* SrTaO2 in C2/m: HSE06 (remark: doubtful: a missing or small moment may come from starting with too little spin, or none) calculated energy band gap 0.00 eV
* Heusler MgNi2In in Fm-3m: r²SCAN DOS near E$_F$ (about ±0.2 eV) 0.595 states/eV per atom, avg. Fermi velocity v$_F$ 5.694 10⁵ m/s, polarization-averaged intraband plasma energy 6.642 eV, ⟨ρλ⟩ (orientational average) 7.564 10⁻¹⁶ Ω m²